Relaxed structures from a DFT study of Ru at the Σ17 (410)[001] symmetric tilt grain boundary in fcc Cu

They can include metastable forms and reference structures, such as a clean host or a free molecule. Learned potentials proposed many of the starting structures, and made any amorphous part.

A periodic cell (Cu161Ru), relaxed in r2SCAN with the first 27 atoms held:
162
Lattice="5.3635 -7.3714 0 5.3635 7.3714 0 0 0 23.923" pbc="T T T"
Cu 3.576 -4.219 0
Cu 7.151 -4.219 0
Cu 1.788 -2.368 0
Cu 5.363 -2.368 0
Cu 8.939 -2.368 0
Cu 3.576 -0.563 0
Cu 7.151 -0.563 0
Cu 5.363 3.152 0
Cu 5.363 6.808 0
Cu 5.363 -5.794 1.153
Cu 3.576 1.577 1.153
Cu 7.151 1.577 1.153
Cu 1.788 -0.205 1.53
Cu 5.363 -0.205 1.53
Cu 8.939 -0.205 1.53
Cu 3.576 -2.046 1.851
Cu 7.151 -2.046 1.851
Cu 5.363 5.325 1.851
Cu 3.576 -2.046 22.072
Cu 7.151 -2.046 22.072
Cu 5.363 5.325 22.072
Cu 1.788 -0.205 22.393
Cu 5.363 -0.205 22.393
Cu 8.939 -0.205 22.393
Cu 5.363 -5.794 22.77
Cu 3.576 1.577 22.77
Cu 7.151 1.577 22.77
Cu 5.364 -3.661 2.192
Cu 3.574 3.709 2.193
Cu 7.152 3.71 2.193
Cu 1.79 2.006 2.73
Cu 5.364 2.004 2.73
Cu 8.938 2.006 2.731
Cu 5.365 -7.178 3.201
Cu 3.578 0.19 3.201
Cu 7.152 0.19 3.201
Cu 1.79 -1.552 3.608
Cu 5.366 -1.555 3.611
Cu 8.941 -1.552 3.607
Cu 3.576 -3.253 4.022
Cu 7.155 -3.254 4.022
Cu 5.364 4.115 4.017
Cu 5.366 -4.968 4.431
Cu 3.581 2.4 4.431
Cu 7.151 2.4 4.43
Cu 1.795 0.65 4.884
Cu 5.367 0.644 4.891
Cu 8.938 0.651 4.883
Cu 3.582 -1.103 5.346
Cu 7.154 -1.103 5.347
Cu 5.366 6.274 5.338
Cu 5.37 -2.832 5.773
Cu 3.587 4.544 5.769
Cu 7.148 4.545 5.767
Cu 3.57 -4.553 6.172
Cu 7.167 -4.555 6.173
Cu 5.37 2.814 6.178
Cu 5.367 -6.277 6.592
Cu 3.589 1.089 6.605
Cu 7.151 1.091 6.604
Cu 1.792 -0.641 7.05
Cu 5.372 -0.666 7.072
Cu 8.945 -0.643 7.051
Cu 3.56 -2.416 7.506
Cu 7.179 -2.419 7.511
Cu 5.37 4.974 7.502
Cu 5.37 -4.146 7.909
Cu 3.605 3.242 7.932
Cu 7.138 3.243 7.932
Cu 1.801 1.558 8.339
Cu 8.938 1.557 8.34
Cu 5.37 1.534 8.354
Cu 5.371 7.201 8.746
Cu 3.575 -0.198 8.76
Cu 7.166 -0.2 8.763
Cu 1.766 -1.986 9.194
Cu 8.978 -1.986 9.193
Ru 5.369 -2.048 9.294
Cu 3.509 -3.719 9.768
Cu 7.232 -3.719 9.768
Cu 5.372 3.669 9.77
Cu 5.371 -5.265 10.114
Cu 3.614 2.026 10.112
Cu 7.129 2.024 10.112
Cu 1.78 0.243 10.421
Cu 8.963 0.242 10.421
Cu 5.371 0.186 10.473
Cu 3.474 -1.571 10.84
Cu 7.272 -1.575 10.841
Cu 5.372 5.809 10.811
Cu 5.372 -3.117 11.828
Cu 5.371 -6.786 11.957
Cu 3.568 0.565 11.974
Cu 7.174 0.562 11.974
Cu 1.8 2.39 11.971
Cu 5.372 2.358 11.969
Cu 8.941 2.388 11.972
Cu 3.619 4.219 12.049
Cu 7.126 4.219 12.042
Cu 3.61 -1.581 13.135
Cu 7.137 -1.582 13.136
Cu 5.372 5.809 13.118
Cu 1.79 0.206 13.493
Cu 5.371 0.217 13.501
Cu 8.952 0.206 13.494
Cu 5.371 -5.322 13.819
Cu 3.579 2.053 13.82
Cu 7.163 2.052 13.82
Cu 3.59 -3.712 14.18
Cu 7.153 -3.711 14.18
Cu 5.373 3.667 14.165
Cu 1.799 -2.005 14.696
Cu 5.372 -2.001 14.732
Cu 8.945 -2.006 14.697
Cu 3.582 -0.186 15.172
Cu 7.158 -0.187 15.172
Cu 5.37 7.18 15.172
Cu 1.795 1.548 15.584
Cu 8.947 1.548 15.583
Cu 5.37 1.556 15.583
Cu 5.371 -4.123 15.998
Cu 3.583 3.252 15.996
Cu 7.159 3.252 15.995
Cu 3.578 -2.401 16.41
Cu 7.163 -2.401 16.411
Cu 5.371 4.971 16.402
Cu 1.793 -0.651 16.86
Cu 8.945 -0.651 16.86
Cu 5.368 -0.644 16.869
Cu 5.369 -6.276 17.319
Cu 3.58 1.099 17.321
Cu 7.156 1.099 17.321
Cu 3.581 -4.546 17.745
Cu 7.156 -4.546 17.746
Cu 5.369 2.827 17.746
Cu 5.367 -2.823 18.151
Cu 3.583 4.547 18.153
Cu 7.153 4.546 18.152
Cu 3.577 -1.095 18.576
Cu 7.156 -1.095 18.576
Cu 5.368 6.277 18.573
Cu 1.79 0.651 19.031
Cu 5.366 0.654 19.036
Cu 8.943 0.652 19.031
Cu 5.366 -4.968 19.491
Cu 3.578 2.404 19.491
Cu 7.154 2.403 19.491
Cu 3.577 -3.25 19.902
Cu 7.152 -3.249 19.901
Cu 5.366 4.122 19.902
Cu 8.941 -1.55 20.311
Cu 1.788 -1.55 20.311
Cu 5.364 -1.549 20.311
Cu 5.364 -7.179 20.722
Cu 3.576 0.192 20.722
Cu 7.154 0.192 20.722
Cu 1.789 2.007 21.19
Cu 5.365 2.01 21.191
Cu 8.939 2.007 21.191
Cu 5.364 -3.661 21.729
Cu 3.576 3.711 21.73
Cu 7.152 3.711 21.729

A periodic cell (Cu161Ru, net moment 0.1 μB), relaxed in r2SCAN with the first 27 atoms held:
162
Lattice="5.3635 -7.3714 0 5.3635 7.3714 0 0 0 23.923" pbc="T T T"
Cu 3.576 -4.219 0
Cu 7.151 -4.219 0
Cu 1.788 -2.368 0
Cu 5.363 -2.368 0
Cu 8.939 -2.368 0
Cu 3.576 -0.563 0
Cu 7.151 -0.563 0
Cu 5.363 3.152 0
Cu 5.363 6.808 0
Cu 5.363 -5.794 1.153
Cu 3.576 1.577 1.153
Cu 7.151 1.577 1.153
Cu 1.788 -0.205 1.53
Cu 5.363 -0.205 1.53
Cu 8.939 -0.205 1.53
Cu 3.576 -2.046 1.851
Cu 7.151 -2.046 1.851
Cu 5.363 5.325 1.851
Cu 3.576 -2.046 22.072
Cu 7.151 -2.046 22.072
Cu 5.363 5.325 22.072
Cu 1.788 -0.205 22.393
Cu 5.363 -0.205 22.393
Cu 8.939 -0.205 22.393
Cu 5.363 -5.794 22.77
Cu 3.576 1.577 22.77
Cu 7.151 1.577 22.77
Cu 5.364 -3.661 2.19
Cu 3.575 3.711 2.192
Cu 7.152 3.711 2.191
Cu 1.787 2.006 2.732
Cu 5.364 2.007 2.729
Cu 8.94 2.007 2.731
Cu 5.364 -7.18 3.201
Cu 3.575 0.189 3.2
Cu 7.153 0.189 3.2
Cu 1.787 -1.552 3.607
Cu 5.366 -1.551 3.604
Cu 8.943 -1.552 3.607
Cu 3.577 -3.251 4.017
Cu 7.153 -3.252 4.018
Cu 5.364 4.119 4.02
Cu 5.365 -4.97 4.429
Cu 3.578 2.402 4.426
Cu 7.153 2.403 4.425
Cu 1.789 0.649 4.888
Cu 5.366 0.649 4.882
Cu 8.942 0.65 4.887
Cu 3.574 -1.101 5.342
Cu 7.161 -1.101 5.343
Cu 5.367 6.273 5.346
Cu 5.368 -2.826 5.758
Cu 3.582 4.546 5.767
Cu 7.154 4.545 5.767
Cu 3.578 -4.547 6.168
Cu 7.159 -4.547 6.169
Cu 5.369 2.824 6.173
Cu 5.369 -6.277 6.602
Cu 3.582 1.097 6.593
Cu 7.155 1.097 6.592
Cu 5.369 -0.663 7.035
Cu 1.793 -0.651 7.062
Cu 8.949 -0.651 7.062
Cu 3.58 -2.409 7.51
Cu 7.161 -2.408 7.51
Cu 5.372 4.973 7.518
Cu 5.372 -4.114 7.907
Cu 3.587 3.251 7.922
Cu 7.157 3.25 7.923
Cu 5.37 1.538 8.325
Cu 1.802 1.555 8.324
Cu 8.94 1.555 8.323
Cu 3.606 -0.202 8.73
Cu 7.136 -0.201 8.728
Cu 5.372 7.184 8.768
Cu 1.804 -2.011 9.218
Cu 5.372 -2.012 9.205
Cu 8.94 -2.01 9.217
Cu 5.37 3.639 9.73
Cu 3.577 -3.711 9.753
Cu 7.166 -3.71 9.754
Cu 5.373 -5.305 10.06
Cu 3.593 2.042 10.097
Cu 7.148 2.044 10.097
Cu 1.847 0.201 10.38
Cu 5.373 0.204 10.422
Cu 8.896 0.203 10.377
Cu 3.603 -1.584 10.806
Cu 7.141 -1.583 10.806
Cu 5.372 5.74 10.791
Cu 3.57 4.191 11.939
Ru 5.371 -6.84 11.965
Cu 5.375 -3.16 11.985
Cu 3.588 0.56 11.958
Cu 7.159 0.561 11.959
Cu 1.805 2.365 11.957
Cu 5.373 2.368 11.962
Cu 8.941 2.369 11.959
Cu 7.173 4.195 11.956
Cu 3.596 -1.584 13.119
Cu 7.154 -1.583 13.119
Cu 5.369 5.732 13.121
Cu 1.849 0.201 13.54
Cu 5.373 0.202 13.497
Cu 8.894 0.207 13.542
Cu 3.595 2.039 13.822
Cu 7.149 2.041 13.823
Cu 5.376 -5.297 13.86
Cu 3.574 -3.712 14.17
Cu 7.175 -3.71 14.168
Cu 5.371 3.637 14.195
Cu 1.799 -2.011 14.704
Cu 5.373 -2.016 14.71
Cu 8.947 -2.008 14.708
Cu 5.372 7.181 15.146
Cu 3.606 -0.203 15.194
Cu 7.137 -0.202 15.193
Cu 5.371 1.536 15.598
Cu 1.804 1.552 15.599
Cu 8.942 1.554 15.6
Cu 5.373 -4.114 16.016
Cu 3.588 3.249 15.998
Cu 7.156 3.248 15.998
Cu 3.58 -2.409 16.409
Cu 7.163 -2.407 16.41
Cu 5.372 4.972 16.407
Cu 1.791 -0.653 16.861
Cu 5.37 -0.664 16.886
Cu 8.951 -0.651 16.861
Cu 5.371 -6.281 17.319
Cu 3.584 1.096 17.33
Cu 7.156 1.096 17.329
Cu 3.58 -4.548 17.754
Cu 7.161 -4.547 17.753
Cu 5.369 2.824 17.75
Cu 5.368 -2.826 18.164
Cu 3.583 4.545 18.154
Cu 7.154 4.544 18.154
Cu 3.574 -1.1 18.579
Cu 7.162 -1.1 18.579
Cu 5.368 6.272 18.577
Cu 1.791 0.648 19.035
Cu 5.366 0.649 19.039
Cu 8.943 0.648 19.034
Cu 5.367 -4.973 19.493
Cu 3.579 2.403 19.497
Cu 7.153 2.402 19.497
Cu 3.578 -3.251 19.906
Cu 7.154 -3.251 19.905
Cu 5.365 4.12 19.904
Cu 1.787 -1.553 20.314
Cu 8.944 -1.552 20.315
Cu 5.365 -1.55 20.317
Cu 5.365 -7.181 20.722
Cu 3.577 0.19 20.723
Cu 7.153 0.19 20.723
Cu 1.789 2.007 21.192
Cu 5.365 2.007 21.192
Cu 8.94 2.006 21.191
Cu 5.363 -3.661 21.732
Cu 3.577 3.711 21.732
Cu 7.152 3.711 21.731

A slab (Cu161Ru), relaxed in r2SCAN with the first 27 atoms held:
162
Lattice="5.3635 -7.3714 0 5.3635 7.3714 0 0 0 35.94" pbc="T T F"
Cu 3.577 -2.036 16.774
Cu 7.152 -2.036 16.774
Cu 5.364 5.335 16.774
Cu 1.789 -0.191 17.088
Cu 5.364 -0.191 17.088
Cu 8.94 -0.191 17.088
Cu 5.364 -5.777 17.466
Cu 3.577 1.594 17.466
Cu 7.152 1.594 17.466
Cu 3.577 -4.198 18.611
Cu 7.152 -4.198 18.611
Cu 1.789 -2.352 18.621
Cu 5.364 -2.352 18.621
Cu 8.94 -2.352 18.621
Cu 3.577 -0.542 18.62
Cu 7.152 -0.542 18.62
Cu 5.364 3.173 18.611
Cu 5.364 6.829 18.62
Cu 5.364 -5.769 19.77
Cu 3.577 1.602 19.77
Cu 7.152 1.602 19.77
Cu 1.789 -0.186 20.148
Cu 5.364 -0.186 20.148
Cu 8.94 -0.186 20.148
Cu 3.577 -2.028 20.471
Cu 7.152 -2.028 20.471
Cu 5.364 5.343 20.471
Cu 5.371 -6.667 6.395
Cu 3.62 0.716 6.463
Cu 7.122 0.712 6.461
Cu 1.854 2.419 6.814
Cu 5.373 2.422 6.844
Cu 8.888 2.414 6.813
Cu 5.369 -3.206 7.213
Cu 3.602 4.144 7.247
Cu 7.143 4.142 7.248
Cu 3.581 -1.513 7.616
Cu 7.161 -1.516 7.616
Cu 5.374 5.861 7.616
Cu 1.811 0.184 8.01
Cu 5.371 0.184 8.037
Cu 8.932 0.179 8.007
Ru 5.37 -5.384 8.459
Cu 3.595 1.982 8.523
Cu 7.148 1.978 8.523
Cu 3.563 -3.627 8.94
Cu 7.177 -3.626 8.94
Cu 5.373 3.735 8.948
Cu 1.791 -1.909 9.368
Cu 5.372 -1.922 9.365
Cu 8.955 -1.911 9.367
Cu 3.587 -0.198 9.803
Cu 7.157 -0.199 9.803
Cu 5.373 7.18 9.804
Cu 1.818 1.538 10.246
Cu 5.371 1.535 10.241
Cu 8.926 1.536 10.246
Cu 5.374 -4.091 10.686
Cu 3.591 3.276 10.68
Cu 7.153 3.275 10.68
Cu 3.582 -2.367 11.112
Cu 7.164 -2.366 11.112
Cu 5.372 5.007 11.114
Cu 1.795 -0.631 11.541
Cu 5.372 -0.637 11.539
Cu 8.95 -0.63 11.541
Cu 5.372 -6.262 11.981
Cu 3.588 1.104 11.991
Cu 7.152 1.104 11.99
Cu 3.581 -4.536 12.421
Cu 7.161 -4.536 12.422
Cu 5.37 2.832 12.424
Cu 5.369 -2.804 12.846
Cu 3.584 4.564 12.845
Cu 7.156 4.562 12.844
Cu 3.577 -1.077 13.272
Cu 7.16 -1.077 13.271
Cu 5.369 6.298 13.272
Cu 1.791 0.666 13.713
Cu 5.367 0.659 13.718
Cu 8.944 0.666 13.712
Cu 5.367 -4.958 14.167
Cu 3.58 2.414 14.174
Cu 7.154 2.413 14.174
Cu 3.577 -3.238 14.591
Cu 7.155 -3.238 14.591
Cu 5.366 4.134 14.59
Cu 1.79 -1.537 15.009
Cu 5.366 -1.536 15.009
Cu 8.942 -1.537 15.009
Cu 5.365 -7.162 15.416
Cu 3.575 0.207 15.416
Cu 7.157 0.207 15.416
Cu 1.79 2.018 15.879
Cu 5.365 2.017 15.876
Cu 8.941 2.019 15.879
Cu 5.366 -3.649 16.416
Cu 3.577 3.723 16.422
Cu 7.152 3.723 16.423
Cu 5.364 -3.642 20.82
Cu 3.576 3.73 20.819
Cu 7.153 3.73 20.819
Cu 1.789 2.025 21.355
Cu 5.365 2.025 21.355
Cu 8.941 2.025 21.355
Cu 5.365 -7.159 21.818
Cu 3.577 0.213 21.819
Cu 7.153 0.213 21.819
Cu 1.789 -1.532 22.236
Cu 5.365 -1.532 22.236
Cu 8.941 -1.533 22.236
Cu 3.577 -3.233 22.648
Cu 7.152 -3.233 22.648
Cu 5.365 4.138 22.648
Cu 5.365 -4.951 23.063
Cu 3.577 2.421 23.062
Cu 7.153 2.421 23.062
Cu 1.791 0.673 23.514
Cu 5.367 0.673 23.513
Cu 8.943 0.673 23.514
Cu 3.579 -1.072 23.967
Cu 7.156 -1.072 23.967
Cu 5.367 6.299 23.968
Cu 5.369 -2.805 24.403
Cu 3.581 4.567 24.403
Cu 7.156 4.567 24.403
Cu 3.582 -4.526 24.815
Cu 7.158 -4.526 24.815
Cu 5.37 2.846 24.815
Cu 5.37 -6.253 25.242
Cu 3.582 1.119 25.242
Cu 7.158 1.119 25.242
Cu 1.794 -0.625 25.692
Cu 5.37 -0.625 25.69
Cu 8.946 -0.625 25.692
Cu 3.583 -2.361 26.14
Cu 7.159 -2.361 26.14
Cu 5.37 5.01 26.14
Cu 5.371 -4.079 26.572
Cu 3.583 3.292 26.573
Cu 7.158 3.292 26.573
Cu 1.794 1.574 26.98
Cu 5.37 1.574 26.98
Cu 8.946 1.574 26.98
Cu 3.582 -0.178 27.396
Cu 7.158 -0.178 27.396
Cu 5.37 7.194 27.396
Cu 1.794 -1.971 27.903
Cu 5.37 -1.97 27.902
Cu 8.946 -1.971 27.903
Cu 3.583 -3.679 28.322
Cu 7.158 -3.679 28.322
Cu 5.37 3.692 28.323
Cu 5.37 -5.404 28.678
Cu 3.581 1.968 28.678
Cu 7.158 1.968 28.678
Cu 1.794 0.254 29.067
Cu 5.37 0.254 29.067
Cu 8.946 0.254 29.067
Cu 3.582 -1.432 29.454
Cu 7.158 -1.432 29.454
Cu 5.37 5.94 29.455

A slab (Cu161Ru), relaxed in r2SCAN with the first 27 atoms held:
162
Lattice="5.3635 -7.3714 0 5.3635 7.3714 0 0 0 35.94" pbc="T T F"
Cu 3.577 -2.036 16.774
Cu 7.152 -2.036 16.774
Cu 5.364 5.335 16.774
Cu 1.789 -0.191 17.088
Cu 5.364 -0.191 17.088
Cu 8.94 -0.191 17.088
Cu 5.364 -5.777 17.466
Cu 3.577 1.594 17.466
Cu 7.152 1.594 17.466
Cu 3.577 -4.198 18.611
Cu 7.152 -4.198 18.611
Cu 1.789 -2.352 18.621
Cu 5.364 -2.352 18.621
Cu 8.94 -2.352 18.621
Cu 3.577 -0.542 18.62
Cu 7.152 -0.542 18.62
Cu 5.364 3.173 18.611
Cu 5.364 6.829 18.62
Cu 5.364 -5.769 19.77
Cu 3.577 1.602 19.77
Cu 7.152 1.602 19.77
Cu 1.789 -0.186 20.148
Cu 5.364 -0.186 20.148
Cu 8.94 -0.186 20.148
Cu 3.577 -2.028 20.471
Cu 7.152 -2.028 20.471
Cu 5.364 5.343 20.471
Cu 3.568 0.734 6.449
Cu 5.373 -6.633 6.455
Cu 7.174 0.737 6.452
Cu 1.799 2.406 6.838
Cu 5.37 2.416 6.841
Cu 8.947 2.406 6.84
Cu 5.372 -3.274 7.212
Cu 3.598 4.132 7.24
Cu 7.145 4.13 7.24
Cu 3.55 -1.508 7.589
Cu 7.194 -1.506 7.589
Cu 5.373 5.862 7.601
Cu 1.789 0.195 8.021
Cu 5.369 0.203 7.987
Cu 8.956 0.198 8.022
Cu 5.375 -5.394 8.523
Cu 3.592 1.975 8.516
Cu 7.151 1.976 8.517
Cu 3.559 -3.663 8.933
Cu 7.187 -3.661 8.931
Cu 5.371 3.73 8.942
Ru 5.371 -1.919 9.333
Cu 1.79 -1.917 9.358
Cu 8.957 -1.913 9.357
Cu 3.563 -0.178 9.805
Cu 7.181 -0.178 9.801
Cu 5.374 7.18 9.801
Cu 1.792 1.535 10.243
Cu 5.372 1.526 10.238
Cu 8.952 1.534 10.242
Cu 5.373 -4.115 10.681
Cu 3.594 3.261 10.675
Cu 7.151 3.261 10.675
Cu 3.563 -2.371 11.114
Cu 7.183 -2.372 11.111
Cu 5.372 5.005 11.106
Cu 1.789 -0.633 11.545
Cu 8.953 -0.634 11.543
Cu 5.375 -0.626 11.556
Cu 5.37 -6.27 11.993
Cu 3.582 1.101 11.991
Cu 7.16 1.103 11.992
Cu 3.581 -4.539 12.421
Cu 7.163 -4.54 12.422
Cu 5.371 2.827 12.419
Cu 5.372 -2.811 12.834
Cu 3.588 4.557 12.842
Cu 7.149 4.557 12.843
Cu 3.58 -1.08 13.275
Cu 7.16 -1.08 13.276
Cu 5.368 6.29 13.277
Cu 1.792 0.664 13.717
Cu 5.368 0.667 13.723
Cu 8.945 0.665 13.718
Cu 5.368 -4.957 14.171
Cu 3.578 2.411 14.175
Cu 7.157 2.411 14.173
Cu 3.579 -3.239 14.587
Cu 7.154 -3.239 14.589
Cu 5.365 4.126 14.594
Cu 1.79 -1.538 15.007
Cu 5.366 -1.539 15.005
Cu 8.942 -1.537 15.008
Cu 5.366 -7.163 15.417
Cu 3.577 0.206 15.419
Cu 7.155 0.206 15.418
Cu 1.789 2.017 15.88
Cu 5.365 2.019 15.883
Cu 8.941 2.019 15.881
Cu 5.365 -3.648 16.419
Cu 3.574 3.723 16.418
Cu 7.156 3.723 16.419
Cu 5.364 -3.642 20.818
Cu 3.577 3.729 20.821
Cu 7.152 3.73 20.82
Cu 1.79 2.024 21.355
Cu 5.365 2.026 21.355
Cu 8.94 2.025 21.355
Cu 5.365 -7.16 21.818
Cu 3.577 0.213 21.819
Cu 7.153 0.213 21.819
Cu 1.789 -1.532 22.236
Cu 5.365 -1.532 22.235
Cu 8.94 -1.532 22.236
Cu 3.577 -3.234 22.647
Cu 7.152 -3.234 22.647
Cu 5.365 4.138 22.649
Cu 5.365 -4.951 23.062
Cu 3.578 2.42 23.064
Cu 7.153 2.42 23.064
Cu 1.791 0.673 23.514
Cu 5.367 0.674 23.514
Cu 8.942 0.673 23.514
Cu 3.58 -1.073 23.967
Cu 7.155 -1.072 23.967
Cu 5.368 6.299 23.967
Cu 5.369 -2.805 24.402
Cu 3.581 4.567 24.403
Cu 7.157 4.566 24.403
Cu 3.582 -4.526 24.815
Cu 7.157 -4.526 24.815
Cu 5.37 2.846 24.816
Cu 5.37 -6.253 25.243
Cu 3.583 1.118 25.243
Cu 7.158 1.118 25.243
Cu 1.795 -0.625 25.691
Cu 5.37 -0.625 25.691
Cu 8.946 -0.625 25.691
Cu 3.583 -2.361 26.141
Cu 7.158 -2.361 26.141
Cu 5.371 5.01 26.139
Cu 5.371 -4.079 26.572
Cu 3.583 3.292 26.572
Cu 7.159 3.292 26.573
Cu 1.794 1.574 26.98
Cu 5.37 1.573 26.98
Cu 8.946 1.574 26.98
Cu 3.583 -0.178 27.397
Cu 7.158 -0.178 27.397
Cu 5.37 7.193 27.397
Cu 1.794 -1.971 27.903
Cu 5.37 -1.971 27.903
Cu 8.946 -1.971 27.902
Cu 3.583 -3.68 28.323
Cu 7.158 -3.68 28.322
Cu 5.37 3.692 28.321
Cu 5.37 -5.404 28.678
Cu 3.582 1.968 28.678
Cu 7.158 1.968 28.678
Cu 1.795 0.254 29.067
Cu 5.371 0.254 29.067
Cu 8.946 0.254 29.067
Cu 3.582 -1.432 29.456
Cu 7.158 -1.432 29.455
Cu 5.37 5.939 29.455

A slab (Cu161Ru), relaxed in r2SCAN with the first 27 atoms held:
162
Lattice="5.3635 -7.3714 0 5.3635 7.3714 0 0 0 35.94" pbc="T T F"
Cu 3.577 -2.036 16.774
Cu 7.152 -2.036 16.774
Cu 5.364 5.335 16.774
Cu 1.789 -0.191 17.088
Cu 5.364 -0.191 17.088
Cu 8.94 -0.191 17.088
Cu 5.364 -5.777 17.466
Cu 3.577 1.594 17.466
Cu 7.152 1.594 17.466
Cu 3.577 -4.198 18.611
Cu 7.152 -4.198 18.611
Cu 1.789 -2.352 18.621
Cu 5.364 -2.352 18.621
Cu 8.94 -2.352 18.621
Cu 3.577 -0.542 18.62
Cu 7.152 -0.542 18.62
Cu 5.364 3.173 18.611
Cu 5.364 6.829 18.62
Cu 5.364 -5.769 19.77
Cu 3.577 1.602 19.77
Cu 7.152 1.602 19.77
Cu 1.789 -0.186 20.148
Cu 5.364 -0.186 20.148
Cu 8.94 -0.186 20.148
Cu 3.577 -2.028 20.471
Cu 7.152 -2.028 20.471
Cu 5.364 5.343 20.471
Cu 5.362 -6.683 6.447
Cu 3.595 0.69 6.448
Cu 7.157 0.735 6.451
Cu 1.795 2.369 6.811
Cu 5.372 2.401 6.841
Cu 8.945 2.398 6.841
Cu 5.333 -3.245 7.218
Cu 3.621 4.131 7.217
Cu 7.161 4.12 7.238
Cu 3.572 -1.523 7.608
Cu 7.156 -1.495 7.576
Cu 5.385 5.849 7.607
Cu 1.797 0.174 8.008
Cu 5.375 0.189 8.025
Cu 8.942 0.185 8.023
Cu 5.359 -5.424 8.511
Cu 3.597 1.953 8.51
Cu 7.158 1.968 8.52
Cu 3.579 -3.653 8.936
Ru 7.159 -3.627 8.905
Cu 5.377 3.722 8.935
Cu 1.798 -1.924 9.367
Cu 5.346 -1.902 9.365
Cu 8.972 -1.903 9.364
Cu 3.573 -0.198 9.803
Cu 7.159 -0.206 9.797
Cu 5.382 7.17 9.801
Cu 1.796 1.523 10.238
Cu 5.375 1.521 10.239
Cu 8.943 1.52 10.239
Cu 5.351 -4.106 10.68
Cu 3.605 3.265 10.679
Cu 7.159 3.261 10.671
Cu 3.577 -2.372 11.112
Cu 7.162 -2.36 11.124
Cu 5.379 4.998 11.11
Cu 1.795 -0.638 11.546
Cu 5.367 -0.639 11.546
Cu 8.95 -0.637 11.545
Cu 5.371 -6.27 11.985
Cu 3.583 1.1 11.986
Cu 7.158 1.092 11.988
Cu 3.576 -4.544 12.419
Cu 7.159 -4.54 12.411
Cu 5.376 2.827 12.419
Cu 5.369 -2.814 12.842
Cu 3.584 4.558 12.843
Cu 7.157 4.554 12.843
Cu 3.579 -1.081 13.274
Cu 7.156 -1.078 13.28
Cu 5.37 6.291 13.275
Cu 1.792 0.665 13.716
Cu 5.364 0.662 13.717
Cu 8.946 0.661 13.715
Cu 5.368 -4.961 14.166
Cu 3.578 2.411 14.167
Cu 7.154 2.405 14.174
Cu 3.577 -3.242 14.589
Cu 7.153 -3.242 14.588
Cu 5.366 4.13 14.59
Cu 1.79 -1.539 15.006
Cu 5.364 -1.539 15.008
Cu 8.943 -1.54 15.007
Cu 5.366 -7.166 15.418
Cu 3.577 0.205 15.418
Cu 7.154 0.207 15.419
Cu 1.789 2.019 15.878
Cu 5.363 2.017 15.877
Cu 8.944 2.017 15.877
Cu 5.364 -3.649 16.419
Cu 3.578 3.722 16.419
Cu 7.152 3.722 16.419
Cu 5.365 -3.642 20.821
Cu 3.576 3.73 20.821
Cu 7.152 3.729 20.818
Cu 1.789 2.025 21.355
Cu 5.364 2.025 21.355
Cu 8.941 2.025 21.354
Cu 5.365 -7.158 21.819
Cu 3.577 0.213 21.819
Cu 7.153 0.212 21.818
Cu 1.789 -1.533 22.235
Cu 5.365 -1.532 22.235
Cu 8.94 -1.532 22.235
Cu 3.576 -3.234 22.647
Cu 7.152 -3.235 22.648
Cu 5.365 4.137 22.647
Cu 5.365 -4.951 23.063
Cu 3.578 2.421 23.063
Cu 7.153 2.42 23.062
Cu 1.791 0.673 23.513
Cu 5.367 0.673 23.513
Cu 8.942 0.673 23.513
Cu 3.58 -1.073 23.966
Cu 7.155 -1.073 23.966
Cu 5.367 6.298 23.966
Cu 5.368 -2.805 24.402
Cu 3.581 4.567 24.402
Cu 7.156 4.566 24.402
Cu 3.582 -4.526 24.815
Cu 7.157 -4.526 24.815
Cu 5.37 2.846 24.815
Cu 5.37 -6.254 25.241
Cu 3.582 1.118 25.242
Cu 7.158 1.118 25.242
Cu 1.794 -0.625 25.69
Cu 5.37 -0.625 25.69
Cu 8.946 -0.625 25.69
Cu 3.583 -2.361 26.14
Cu 7.158 -2.361 26.139
Cu 5.37 5.01 26.14
Cu 5.37 -4.08 26.572
Cu 3.583 3.292 26.572
Cu 7.158 3.292 26.572
Cu 1.794 1.573 26.98
Cu 5.37 1.574 26.979
Cu 8.945 1.574 26.98
Cu 3.582 -0.178 27.396
Cu 7.158 -0.178 27.396
Cu 5.37 7.193 27.396
Cu 1.794 -1.971 27.902
Cu 5.37 -1.971 27.902
Cu 8.945 -1.971 27.901
Cu 3.582 -3.679 28.322
Cu 7.158 -3.679 28.321
Cu 5.37 3.692 28.321
Cu 5.37 -5.404 28.677
Cu 3.581 1.967 28.677
Cu 7.157 1.968 28.677
Cu 1.794 0.254 29.067
Cu 5.37 0.254 29.066
Cu 8.946 0.254 29.066
Cu 3.582 -1.432 29.454
Cu 7.158 -1.432 29.455
Cu 5.37 5.939 29.455
